Simulation summary

Q: What does DFT-HSE06 give for a near-interface Si vacancy, HfO2/SiO2 on (110) Si (2.7 Å into the Si from interface 4, the lower (110) face of Si against SiO2, at a site bonded to 4 Si) (remark: one site in one model; this method missed its lab check; includes rebonding)?
A: The vertical (Franck–Condon) transition level from charge state -1 to -2, above EV of Si is 1.45 eV, the E_rel (q: -1 → -2, after the vertical transition) is 0.36 eV, the vertical (Franck–Condon) transition level from charge state -2 to -1, above EV of Si is 0.78 eV, the E_rel (q: -2 → -1, after the vertical transition) is 0.32 eV and the mass-weighted displacement ΔQ between charge states -1 and -2 is 4.1 amu^½ Å.

Q: What does DFT-HSE06 give for interstitial Si near the interface of SiO2 on Si(001) (model 3) (5.4 Å into the Si from interface 1, bonded to 4 Si at charge +2, bonded to 4 Si at charge -1) (remark: one site in one model; a metastable level; the defect moves or rebonds away from this site; its depth differs with its charge; this method missed its lab check; includes rebonding)?
A: The vertical (Franck–Condon) transition level from charge state 0 to +1, above EV of Si is 0.01 eV, the E_rel (q: 0 → +1, after the vertical transition) is 0.46 eV and the mass-weighted displacement ΔQ between charge states +1 and 0 is 10.4 amu^½ Å.